Simulation summary

CFBr2 + I⁺ + 2e⁻ channel in the electron ionization of gas-phase CFBr2I / r2SCAN-D4//ωB97X-D3(BJ) / thermochemical threshold energy at 0 K 12.08 eV
electron-attachment-induced dissociation of gaseous FeO into Fe⁻ and a neutral oxygen atom / CCSD(T)//ωB97X-D3(BJ) (remark: not checked against measurements; some of this molecule's thresholds have a large triples correction) / thermochemical threshold energy at 0 K 4.14 eV